crystal & symmetry & system & functional & remark & result & experiment \\
\hline
FePt$_{2}$Ni$_{9}$ & P4/mmm & - & PBE & - & lattice parameter a 3.622 angstrom; c 10.84 angstrom; D$_{calc}$ 11.38 g cm⁻³; mean NN distance 2.526 angstrom; minimum distance from Ni to its nearest neighbors 2.490 angstrom; largest Ni–ligand distance in the first coordination shell 2.612 angstrom & - \\
Li2TaNbO6 & R3 & -1% uniaxial strain along [0001] & PBEsol & - & theoretical direct gap E$_{g}$,dir 3.543 eV & - \\
WMoSSe$_{3}$ & Cm & [010], [100] shear strain component = +3.6% & PBE+D3(BJ) & doubtful: the k-points may have missed a band edge, or a crossing of bands & theoretical band gap 0.77 eV & - \\
Ba$_{2}$TiSnO$_{6}$ & P4/mmm & biaxial ε$_{∥}$ = +1%, (110) plane & MACE-MPA-0 (machine-learned potential) & - & volume per atom 14.0 Å^3/atom & - \\
Ba$_{2}$TiMnSb$_{4}$ & I$\bar{4}$m2 & - & PBE & doubtful & theoretical band gap 0.00 eV & - \\
spinel Ni$_{2}$GeO$_{4}$ & - & biaxial ε$_{∥}$ = +1.5%, (001) plane & mBJ & - & directionally averaged hole effective mass (harmonic mean) 1.792 m₀; highest spin moment of any atom 1.783 μ_B & unstrained Ni2GeO4 (spinel, Fd-3m): ordered moment = 2.2 μB (for Ni, neutron diffraction) \\
CdSn$_{4}$S$_{5}$ & I4/mmm & biaxial ε$_{∥}$ = +0.75%, (001) plane & vdW-DF-C09 & - & volume per atom 24.0 Å^3/atom & - \\
InGaPAs & P3m1 & biaxial ε$_{∥}$ = -0.8%, (0001) plane & MACE-MPA-0 (machine-learned potential) & without LO-TO splitting & highest optical phonon frequency at Γ 301 cm^-1 & - \\